Si: silicon with 2 B and 1 Pt added, and 1 Si removed, in charge state −2, structure e901cb was studied in PBEsol, where its ΔE vs. initial structure equals -1.45 eV.

HfO2: polar orthorhombic HfO2 with 3 Si and 1 H added, and 3 Hf removed, in charge state −1, structure 6adc8f was studied in r2SCAN, where its ΔE vs. initial structure equals -2.30 eV.